{"compound": "LaPt2Ge2", "space_group": "I4/mmm", "system": "at 8 GPa", "method": "r²SCAN", "theoretical E_g [eV]": 0.00, "experimental value": "LaPt2Ge2 (P21/c) at ambient pressure: band gap 0 eV (a metal, no gap)"}
{"compound": "ordered Ga0.5Al0.5As0.5Sb0.5", "space_group": "No. 25", "system": "biaxial ε_∥ = -2%, (001) plane", "method": "GGA-PBE", "remark": "doubtful: the gap is so narrow that the bands may be crossed or inverted", "theoretical E_g [eV]": 0.08}